{"formula": "Ti3Au4Sn4", "sg": "I-42m", "case": "neutral Sn vacancy", "xc": "r2SCAN", "vacancy-induced Δμ_tot [Bohr magnetons]": 0.00}
{"formula": "TaW4C5", "sg": "Amm2, No. 38", "case": "neutral C vacancy (VC)", "xc": "r2SCAN", "vacancy-induced Δμ_tot [Bohr magnetons]": 0.00}
{"formula": "Ir15Ga16", "sg": "Cmmm, No. 65", "case": "neutral Ir vacancy (VIr)", "xc": "r2SCAN", "vacancy-induced Δμ_tot [Bohr magnetons]": 0.00}
{"formula": "BaSr2Nb6F20", "sg": "Cc, No. 9", "case": "neutral Nb vacancy (VNb)", "xc": "r2SCAN", "vacancy-induced Δμ_tot [Bohr magnetons]": 1}
{"formula": "Co8Mn7CrS16", "sg": "P2, No. 3", "case": "neutral S vacancy (VS)", "xc": "r2SCAN", "vacancy-induced Δμ_tot [Bohr magnetons]": 2}
{"formula": "InAlO3", "sg": "P63/mmc, No. 194", "case": "neutral O vacancy (VO)", "xc": "r2SCAN", "vacancy-induced Δμ_tot [Bohr magnetons]": 0.00}
{"formula": "Rb12Sc3In11O26", "sg": "R3, No. 146", "case": "neutral In vacancy (VIn)", "xc": "r2SCAN", "vacancy-induced Δμ_tot [Bohr magnetons]": 1}
{"formula": "Ca4SnSe5", "sg": "I4/m, No. 87", "case": "neutral Se vacancy (VSe)", "xc": "r²SCAN+rVV10", "vacancy-induced Δμ_tot [Bohr magnetons]": 0.00}
{"formula": "CsB4CN3", "sg": "P63/mmc", "case": "neutral N vacancy", "xc": "r2SCAN", "vacancy-induced Δμ_tot [Bohr magnetons]": 0.99}
{"formula": "K8Sr8PbSn7HBr2Cl36F", "sg": "P1, No. 1", "case": "neutral Sn vacancy (VSn)", "xc": "r2SCAN", "vacancy-induced Δμ_tot [Bohr magnetons]": 0.00}
{"formula": "V2ZnN", "sg": "P63/mmc, No. 194", "case": "neutral Zn vacancy (Vac_Zn)", "xc": "r2SCAN", "vacancy-induced Δμ_tot [Bohr magnetons]": 0.00}
{"formula": "Li3Ca2AlAs2Se2", "sg": "P2/m, No. 10", "case": "neutral Se vacancy (VSe)", "xc": "r²SCAN+rVV10", "vacancy-induced Δμ_tot [Bohr magnetons]": 0.00}
{"formula": "AgTaS3", "sg": "Cmcm, No. 63", "case": "neutral Ag vacancy (VAg)", "xc": "r²SCAN+rVV10", "vacancy-induced Δμ_tot [Bohr magnetons]": 0.00}
{"formula": "MgCrN2", "sg": "R-3m, No. 166", "case": "neutral N vacancy (VN)", "xc": "r2SCAN", "vacancy-induced Δμ_tot [Bohr magnetons]": 3}
{"formula": "CaIrO3-type magnesium metagermanate", "case": "neutral O vacancy (VO)", "xc": "r2SCAN", "vacancy-induced Δμ_tot [Bohr magnetons]": 0.00}
{"formula": "chalcopyrite-ordered In0.5Ga0.5As", "case": "neutral Ga vacancy (VGa)", "xc": "r²SCAN+rVV10", "vacancy-induced Δμ_tot [Bohr magnetons]": 0.00}
{"formula": "Cs2Li3WAs3Se", "sg": "Pc, No. 7", "case": "neutral Se vacancy (VSe)", "xc": "r2SCAN", "vacancy-induced Δμ_tot [Bohr magnetons]": 0.00}
{"formula": "AlGeTe", "sg": "R-3m, No. 166", "case": "neutral Te vacancy (VTe)", "xc": "r²SCAN+rVV10", "vacancy-induced Δμ_tot [Bohr magnetons]": 0.00}
{"formula": "LiMgAl4V6O16", "sg": "R-3m, No. 166", "case": "neutral O vacancy (Vac_O)", "xc": "r2SCAN", "vacancy-induced Δμ_tot [Bohr magnetons]": 0.39}
{"formula": "Ca4Ni11FeO16", "sg": "P1, No. 1", "case": "neutral Ni vacancy (VNi)", "xc": "r²SCAN+U", "vacancy-induced Δμ_tot [Bohr magnetons]": 2}
{"formula": "Mn7Ni8Al5", "sg": "R3m, No. 160", "case": "neutral Mn vacancy (VMn)", "xc": "r2SCAN", "vacancy-induced Δμ_tot [Bohr magnetons]": 3.46}
{"formula": "Cu5Ta4O12", "sg": "C2/m, No. 12", "case": "neutral O vacancy (VO)", "xc": "r2SCAN", "vacancy-induced Δμ_tot [Bohr magnetons]": -2.03}
{"formula": "Tl2CaTe2", "sg": "P-3m1, No. 164", "case": "neutral Ca vacancy (VCa)", "xc": "r²SCAN+rVV10", "vacancy-induced Δμ_tot [Bohr magnetons]": 0.00}
{"formula": "Y5NbWO12", "sg": "C2", "case": "neutral W vacancy", "xc": "r2SCAN", "vacancy-induced Δμ_tot [Bohr magnetons]": 0.00}
{"formula": "Na2MnPt3", "sg": "R-3m, No. 166", "case": "neutral Mn vacancy (VMn)", "xc": "r2SCAN", "vacancy-induced Δμ_tot [Bohr magnetons]": 4.56}
{"formula": "Rb2CuNbTe4", "sg": "C2", "case": "neutral Cu vacancy", "xc": "r²SCAN+rVV10", "vacancy-induced Δμ_tot [Bohr magnetons]": 0.00}
{"formula": "Ge7Si25", "sg": "P1", "case": "neutral Si vacancy", "xc": "r2SCAN", "vacancy-induced Δμ_tot [Bohr magnetons]": 0.03}
{"formula": "Ti3CuAu2", "sg": "Pmma", "case": "neutral Cu vacancy", "xc": "r2SCAN", "vacancy-induced Δμ_tot [Bohr magnetons]": 0.45}
{"formula": "SbB4As3O16", "sg": "I-4, No. 82", "case": "neutral O vacancy (VO)", "xc": "r2SCAN", "vacancy-induced Δμ_tot [Bohr magnetons]": 0.00}
{"formula": "YBi(BO3)2", "sg": "R-3", "case": "neutral O vacancy", "xc": "r2SCAN", "vacancy-induced Δμ_tot [Bohr magnetons]": 0.00}
{"formula": "LaBiO2Se", "sg": "P4/mmm, No. 123", "case": "neutral Bi vacancy (VBi)", "xc": "r2SCAN", "remark": "unsure", "vacancy-induced Δμ_tot [Bohr magnetons]": 0.00}
{"formula": "CaY2Te4", "sg": "R-3m, No. 166", "case": "neutral Y vacancy (VY)", "xc": "r²SCAN+rVV10", "vacancy-induced Δμ_tot [Bohr magnetons]": 2.94}